Simulation summary

Task: estimate the HSE06 hybrid DFT result for TiHfSrSnO₆ (space group Pmm2).
Answer: theoretical smallest direct gap 3.836 eV

Task: estimate the HSEsol result for Ga₆P₅As (space group Cm).
Answer: theoretical smallest direct gap 2.214 eV